Simulation summary

| compound | symmetry | functional | result |
|---|---|---|---|
| TiNbMn | I4mm, no. 107 | r2SCAN | permittivity at 633 nm (ε1) 13; permittivity at 633 nm (ε2) 40 |
| FrTiCl3 | C2/m, no. 12 | r2SCAN+U+rVV10 | shear modulus 9.7 GPa; Young's modulus 25.0 GPa; Poisson ratio 0.29; density 4.34 g/cm³; hydrostatic bulk modulus 19.7 GPa; universal anisotropy index 1.2 |
| LaPdF7 | P21/c, no. 14 | r2SCAN shifted to the HSE06 gap | refractive index at long wavelengths 1.67; electronic permittivity 2.78; refractive index at 589 nm 1.70; birefringence at long wavelengths 0.021; birefringence at 589 nm 0.023; Abbe number 31 |
| 3R-molybdenum sulfoselenide | R3m, no. 160 | r2SCAN+rVV10 | electron mass (in the ab plane) 0.73 m_e; electron mass (along c) 0.61 m_e |
| Rh2Pt6Zn | P42/mnm, no. 136 | r2SCAN | field gradient Vzz (Rh) 1.93 ×10²¹ V/m²; field gradient's asymmetry (Rh) 0.10; field gradient Vzz (Zn) -0.10 ×10²¹ V/m²; field gradient's asymmetry (Zn) 0.31; quadrupole coupling size (Zn) 0.291 MHz; highest NQR line (Zn) 0.086 MHz |
| C2H10ClFeN6O3S2 | P-1, no. 2 | r2SCAN+rVV10 | electrons per atom (filled shells, Fe 3d) 6.4; band centre from the valence band top (filled shells, Fe 3d) -1.93 eV; electrons per atom (filled shells, C 2p) 1.9; band centre from the valence band top (filled shells, C 2p) -6.49 eV; electrons per atom (filled shells, O 2p) 4.3; band centre from the valence band top (filled shells, O 2p) -5.64 eV |
| KNaOsO4 | I-4, no. 82 | r2SCAN | nearest neighbours (Os–O) 1.77 Å; nearest neighbours (Na–O) 2.29 Å; nearest neighbours (K–O) 2.80 Å |
| Na4LiNp3N8 | R-3m | r2SCAN | distance to the next valence band of its spin 0.04 eV |
| MgWPd6 | P4/mmm, no. 123 | r2SCAN | plasma frequency 2.36 eV; rms Fermi velocity 3.20 ×10⁵ m/s; resistivity times mean free path 33.2 ×10⁻¹⁶ Ω m²; lowest plasma frequency 1.74 eV; highest plasma frequency 2.62 eV; resistivity times mean free path along best axis 26.5 ×10⁻¹⁶ Ω m² |
| C5H12ClNO | P21/c, no. 14 | r2SCAN+rVV10 shifted to the HSE06 gap | onset of direct absorption at 1 per μm 7.60 eV; calculated onset above band gap 0.21 eV; onset of direct absorption at 10 per μm 7.75 eV; direct absorption at 589 nm 0.00 per μm; efficiency of an ideal solar cell 0.5 μm thick by direct absorption 0.0 % |
| Fe2Co5Ir | I4/mmm, no. 139 | r2SCAN | net moment 2.02 μB per atom |
| RhPd5 | Cmmm, no. 65 | r2SCAN | unscreened plasma energy of free electrons 6.14 eV; least unscreened plasma energy over polarisations 5.67 eV; lowest plasmon 7.92 eV; plasmonic quality −ε1/ε2 at 633 nm 0.82; sunlight absorbed by an opaque piece 24 %; daylight through a 10 nm film 19 % |